First-principles data

Compound	Case	Method	Remark	Reaction energy of the ligand's uptake [eV]
amorphous HfO2 with 6.7 F per nm²	reaction HfCl3* + F* + SiCl4(g) → HfCl4* + SiFCl3(g) at a top Hf atom (originally bonded to 5 F and 1 O), 1.19 nm² cell	HSE06-D3(BJ)//r²SCAN+rVV10	not checked against measurements; a state may be metastable; one patch of a glass that a learned potential made; the surface is metastable, as it has a lower form	-0.37
am-Al₂O₃ with 7.2 F per nm² of surface	reaction Al(HCOO)* + F* + HCOOH(g) → Al(HCOO)2* + HF(g) at a top Al atom (originally bonded to 2 O and 2 F), 1.11 nm² surface cell	RPBE//r²SCAN+rVV10	not checked against measurements; a state may be metastable; one patch of a glass that a learned potential made; the surface is metastable, as it has a lower form	0.65
(100) HfF₄ surface	reaction Hf* + F* + Al(CH3)3(g) → Hf(CH3)* + AlF(CH3)2(g) at a top Hf atom (originally bonded to 6 F), 1.52 nm² surface cell	HSE06-D3(BJ)//r²SCAN+rVV10	not checked against measurements	0.15
amorphous AlOF	reaction Al(acac)2* + F* + Sn(acac)2(g) → Al(acac)3* + SnF(acac)(g) at a top Al atom (originally bonded to 4 F and 2 O), restructured surface, 1.39 nm² supercell	RPBE//r²SCAN+rVV10	not checked against measurements; a state may be metastable; crowded by its periodic images; one site of one small amorphous model	1.00
(01-12) InF₃ surface	reaction InI2* + F* + SiI4(g) → InI3* + SiFI3(g) at a top In atom (originally bonded to 6 F), 1.17 nm² surface cell	r²SCAN+rVV10	not checked against measurements; a state may be metastable	-0.53
YF3(010)	reaction Y* + F* + SiH4(g) → YH* + SiH3F(g) at a top Y atom (originally bonded to 8 F), 1.66 nm² cell	r²SCAN+rVV10	not checked against measurements	1.34
(10-14) NiCl₂ surface	reaction Ni* + PEt3(g) → Ni(PEt3)* at a top Ni atom (originally bonded to 5 Cl), 1.44 nm² surface cell	rev-vdW-DF2//r²SCAN+rVV10	not checked against measurements; its electronic state is in doubt	-1.78
GaF3(01-12) at its fivefold site	reaction Ga(OCH3)2* + F* + CH3OH(g) → Ga(OCH3)3* + HF(g) at a top Ga atom (originally bonded to 5 F), 2.01 nm² cell	RPBE//r²SCAN+rVV10	not checked against measurements; a state may be metastable	1.07
amorphous SiO2 with 4.1 F per nm²	reaction Si* + F* + Hhfac(g) → Si(hfac)* + HF(g) at a top Si atom (originally bonded to 3 O and 1 F), 1.45 nm² cell	r²SCAN+rVV10	not checked against measurements; one patch of a glass that a learned potential made	0.74
amorphous AlF₃	reaction AlI2* + F* + SiI4(g) → AlI3* + SiFI3(g) at a top Al atom (originally bonded to 5 F), 1.39 nm² surface cell	ωB97M-V//r²SCAN+rVV10	not checked against measurements; a state may be metastable; one site of one small amorphous model	0.95
HfF4(100)	reaction Hf(acac)3* + F* + Hacac(g) → Hf(acac)4* + HF(g) at a top Hf atom (originally bonded to 6 F), 1.52 nm² cell	RPBE//r²SCAN+rVV10	not checked against measurements; a state may be metastable; crowded by its periodic images	1.94
β-Si3N4(0001) with 6.0 F and 6.0 NH per nm²	reaction Si* + F* + Sn(acac)2(g) → Si(acac)* + SnF(acac)(g) at a top Si atom (originally bonded to 3 N and 1 F), 1.50 nm² cell	HSE06-D3(BJ)//r²SCAN+rVV10	not checked against measurements	0.26
fluorine-passivated β-Ga₂O₃(010) with 11.6 fluorine atoms per nm²	reaction Ga* + F* + HCOOH(g) → Ga(HCOO)* + HF(g) at a top Ga atom (originally bonded to 3 F and 2 O), 1.37 nm² surface cell	RPBE//r²SCAN+rVV10	not checked against measurements; the surface is metastable, as it has a lower form	-0.48
(110) MgF₂ surface	reaction MgH* + F* + H2(g) → MgH2* + HF(g) at a top Mg atom (originally bonded to 5 F), 1.58 nm² surface cell	rev-vdW-DF2//r²SCAN+rVV10	not checked against measurements; a state may be metastable	2.48
β-ZrF4(-111)	reaction Zr(HCOO)* + F* + HCOOH(g) → Zr(HCOO)2* + HF(g) at a top Zr atom (originally bonded to 6 F), 1.80 nm² cell	r²SCAN+rVV10	not checked against measurements	0.02
MgCl2(10-14)	reaction Mg* + PEt3(g) → Mg(PEt3)* at a top Mg atom (originally bonded to 5 Cl), 1.56 nm² cell	RPBE//r²SCAN+rVV10	not checked against measurements	-0.33